First-principles data

r²SCAN ΔSCF on r²SCAN+rVV10 geometries predicts that a Xe atom (bonded to 2 F) of intact adsorbed XeF2 on hydroxylated anatase TiO2(001) slab with 4.7 terminally bound OH per nm² of surface (surface coverage 0.78 nm⁻²) (remark: not checked against measurements; the real surface's full reconstruction is left out; at best metastable, as a reacted form is lower) has an initial-state component of the Xe 3d5/2 binding energy shift with respect to Xe coordinated by 2 F atoms in gaseous XeF2 of 0.53 eV.